Computed values

According to DFT (PBEsol), a single Cu adatom on Cu(100) with 25% of the surface-layer atoms replaced by Sb (remark: the same calculation in r2SCAN+rVV10 missed its lab check on metal adatoms; the adatom is metastable, as it's lower once it enters or rearranges the surface; the added element's arrangement is assumed) has an adatom adsorption energy, E_ads = E(slab+atom) − E(slab) − E(atom) of -2.899 eV.